compound & symmetry & functional & largest principal effective mass of holes [m_0] & m*_DOS,h [m_0] & VB1–VB2 splitting at the VBM [eV] & minimum energy spacing between the highest and second-highest valence bands near the band edge [eV] \\
\hline
NbCuS₃ & No. 62 & r2SCAN+rVV10 & 6.16 & 2.81 & 0.10 & 0.00 \\
Ga₂MgS₄ & No. 82 & r2SCAN+rVV10 & 1.55 & 2.93 & 0.07 & 0.02 \\